Compound, Space group, Theory, Lowest direct exciton binding energy [eV], Excitation energy of the lowest-lying bright excitonic state [eV], Refractive index n at 589 nm with electron-hole interaction, observed
scheelite SrWO4, I41/a, HSE06+BSE, 1.858, 4.588, 1.938, "refractive index = 1.8765 (scheelite, single crystal, at 808 nm, in the basal plane, minimum deviation prism)"